Simulation summary

| crystal | case | method | result |
|---|---|---|---|
| α-cristobalite SiO₂(101) with 4.9 Q3 silanols (single Si-OH) per nm² | reaction O-HfCl3* + H2O → O-HfCl2(OH)* + HCl (co-reactant's ligand exchange; following O-H* + HfCl4 → O-HfCl3* + HCl; the grafted Hf is bonded to one O and one OH of the surface), 1.63 nm² cell | r2SCAN+rVV10 | product-state bond length of the newly formed Hf–O bond 1.91 Å |
| OH-covered m-HfO₂(1̄11) (terminal hydroxyls: 2.3 nm⁻², bridging hydroxyls: 2.3 nm⁻²) | reaction O-H* + HfCl4 → O-HfCl3* + HCl, 1.31 nm² cell | r2SCAN+rVV10 | bond distance of the new Hf-O bond in the final state 1.88 Å |